Computed values

| Formula | Space group | Case | Functional | Result |
|---|---|---|---|---|
| zinc-blende InAs | F-43m | chromium interstitial defect | DD-RSH-CAM | distance from the Cr atom to its nearest neighbour, As (charge +2) 2.58 Å; distance from the Cr atom to its nearest neighbour, As (charge +1) 2.66 Å |
| cubic BAs | F-43m | chromium-for-boron substitution | DFT-HSE06 | distance from the Cr atom to its nearest neighbour, As (charge +1) 2.28 Å; displacement of the Cr atom from the lattice site (charge +1) 0.17 Å; distance from the Cr atom to its nearest neighbour, As (charge 0) 2.28 Å; displacement of the Cr atom from the lattice site (charge 0) 0.12 Å; distance from the Cr atom to its nearest neighbour, As (charge -1) 2.29 Å; displacement of the Cr atom from the lattice site (charge -1) 0.10 Å |